DFT results

crystal & space group & method & remark & energy of formation [eV/atom] & measured \\
\hline
AsTeS$_2$ & P1 & HSE06+D3(BJ) & - & -0.1 & - \\
ZrTiZn & P4/nmm & r2SCAN+SOC & - & -0.2 & - \\
LiHTe & Ama2 & r2SCAN meta-GGA & - & -0.5 & - \\
Zr$_4$PdPtSi$_4$ & C2/m & HSE06 hybrid DFT & - & -1.1 & - \\
MnHfF$_6$ & P$\bar{1}$ & HSE06 hybrid DFT & doubtful & -3.6 & - \\
Y$_2$Sc$_3$AgSe$_8$ & R3m & r2SCAN meta-GGA & - & -1.8 & - \\
silver gallium selenide (AgGaSe$_2$) & Pmn2$_1$ & GAM & - & -0.4 & AgGaSe2 (I-42d): formation enthalpy -239.4 kJ/mol (298 K, EMF) \\
Zr$_2$CuZn$_6$ & P6/mmm & HSE06 hybrid DFT & doubtful: it includes the strain energy of another functional's geometry & -0.2 & - \\